Simulation summary

Q: What does derived from the RPA on formation and cohesion (on PBEsol's orbitals) give for orthorhombic Ca2N3P (Cmce, #64)?
A: The RPA formation energy per N atom is -2.32 eV.

Q: What does derived from the RPA on formation and cohesion (on PBEsol's orbitals) give for orthorhombic CsN2V (Cmce, #64)?
A: The RPA formation energy per N atom is -1.39 eV.

Task: estimate the derived from the RPA on formation and cohesion (on PBEsol's orbitals) result for β-Nb2N (P-31m).
Answer: RPA formation energy per N atom -2.92 eV

Q: What does derived from the RPA on formation and cohesion (on PBEsol's orbitals) give for orthorhombic Ca2CuLi7N4 (Imm2, #44)?
A: The RPA formation energy per N atom is -1.78 eV.